Calculated properties

Ti11Si5 [No. 38] was studied in r²SCAN, where its density equals 4.41 g/cm3, its energy above the lowest-energy combination of other phases equals 72 meV per atom, its E_coh per atom equals 5.28 eV per atom and its Fermi-level density of states equals 0.69 per eV per atom.
Within r²SCAN, Al2V4O13 [No. 12] is found to have a density of 3.69 g/cm3, an energy above the lowest-energy combination of other phases of 35 meV per atom and an E_coh per atom of 5.99 eV per atom.